DFT results

amorphous HfO2 with 6.7 OH/nm², pinacolborane adsorbed, cell footprint 1.19 nm² | r2SCAN+rVV10 (remark: includes a surface proton's move; one patch of a glass that a learned potential made) | shortest distance from the molecule's B to the surface's O: 1.43 Å | shortest distance from the molecule's O to the surface's Hf: 2.28 Å | shortest distance from the molecule's O to the surface's H: 1.69 Å | maximum B-O bond strain in the molecule on adsorption: 11 % | net QTAIM (Bader) charge of the adsorbed species: 0.04 e